| Formula | System | Functional | Remark | Result |
|---|---|---|---|---|
| N on O's site in amorphous InGaZnO4 of low density (5.24 g/cm³) | charge -1, as a nitride ion, with N bonded to Ga at 1.91 Å, Zn at 1.92 Å, In at 2.16 Å, In at 2.46 Å | r²SCAN | a learned potential made the glass | highest harmonic wavenumber of the defect's atoms, with the host held 641 cm-1; Bader charge of that N -1.53 e |
| clean Ru(0001) | ordered monolayer of the carboxylic acid C5H10O2 (R-COOH → RCOO* + ½ H2, R = butyl), 3.97 molecules per nm², 1 per cell | rev-vdW-DF2 | this kind of calculation missed its lab check | monolayer thickness (from the uncoated surface's top atom to the molecules', not counting H) 6.3 Å |